First-principles data

Task: estimate the DFT-LDA result for Sn2Cd3Se2Te3 [Imm2] (on the lattice of Sn2Ge3Se2Te3).
Answer: DOS within ~0.2 eV of E$_{F}$ 0.192 states/eV per atom